Formula & Space group & System & Theory & Ionization energy [eV] & expt. \\
\hline
CuIn₃P₂Se₂ & P4̄m2, #115 & (001) surface & r2SCAN+rVV10 & 6.1 & - \\
corundum-type In₂O₃ & - & (011̄2) surface & r²SCAN & 6.2 & In2O3 (Ia-3): ionisation energy 8.15 eV \\
Rb-microcline (RbAlSi₃O₈) & - & (100) surface & r²SCAN & 6.0 & - \\
CdZn₄Se₄S & R3m, #160 & (112̄0) surface & r2SCAN+rVV10 & 6.0 & - \\
Cs₂SnTe₅ & I4/mcm, #140 & (100) surface & r2SCAN+rVV10 & 4.7 & - \\
tetragonal scheelite BiVO4 & I41/a & (001) surface & r2SCAN+rVV10 & 7.5 & - \\
Ti₃O₃N₂ & Cmcm, #63 & (110) surface & r²SCAN & 6.3 & - \\
ZnBeGe₂N₄ & Pc, #7 & (010) surface & r²SCAN & 5.7 & - \\
ZnIn₂Se₄ & P3̄m1, #164 & (0001) surface & r2SCAN+rVV10 & 4.9 & - \\
CaHf(AsO₄)₂ & C2/m, #12 & (101̄) surface & r2SCAN+rVV10 & 7.6 & - \\
Cs₃Ta(O₂)₄ & I4̄2m, #121 & (101) surface & r²SCAN & 3.7 & - \\
CsSc(SO₄)₂ & P3̄m1, #164 & (0001) surface & r2SCAN+rVV10 & 5.8 & - \\
SrV₂O₆ & Pnma, #62 & (001) surface & r²SCAN & 7.2 & - \\
InAl₂N₃ & Cmc2₁, #36 & (010) surface & r2SCAN+rVV10 & 5.6 & - \\
wurtzite LiI & - & (101̄0) surface & r2SCAN+rVV10 & 6.8 & LiI (Fm-3m): ionisation energy 7.3 eV (photoemission threshold) \\
GaPSe₂S₂ & C2, #5 & (100) surface & r2SCAN+rVV10 & 6.0 & - \\